Simulation summary

Crystal & Case & Method & Mean Be–As distance over 3 neighbors of the defect Be atom in a 64-site cell with one k-point [angstrom] \\
\hline
CuAu-I ordered In$_{0.5}$Ga$_{0.5}$As & substitutional Be impurity at the Ga site next to a vacancy on the As sublattice, alternating In and Ga (001) layers (actual alloy largely disordered), q = 0, point group Cs & PBEsol at r2SCAN's lattice & 2.234 \\